{"formula": "Li3VSe2Te2", "sg": "Cmm2", "xc": "MACE-MPA-0 (machine-learned potential)", "G_VRH [GPa]": 6.12, "Young's modulus E in the Hill approximation [GPa]": 15.59, "Poisson's ratio (Voigt–Reuss–Hill average)": 0.273, "longitudinal sound velocity v_l (polycrystalline) [km s⁻¹]": 2.547, "polycrystalline transverse sound velocity [km s⁻¹]": 1.422, "Debye temperature derived from elastic moduli [K]": 146.6}
{"formula": "InAlO3", "sg": "Pm-3m", "xc": "SevenNet-l3i5 (machine-learned potential)", "volume per atom [Å³ per atom]": 10.3}
{"formula": "Sr6Ag3Al2Sn", "sg": "C2", "xc": "r2SCAN", "DOS near E_F (about ±0.4 eV) [states/eV per atom]": 0.727, "highest Γ-point phonon frequency of the simulation cell [cm⁻¹]": 223.4, "excess enthalpy over a mechanical mixture of Amm2 Sr2AgAl and Amm2 Sr2AgSn [meV per atom]": -0.962}
{"formula": "ZrInZn2", "sg": "I-4m2, No. 119", "xc": "PBEsol", "DOS near E_F (about ±0.2 eV) [states/eV per atom]": 0.758, "⟨v_F⟩ [10⁵ m/s]": 4.399, "G_VRH [GPa]": 26.92, "Young's modulus E in the Hill approximation [GPa]": 73.75, "C11 [GPa]": 127.3, "C12 [GPa]": 93.83}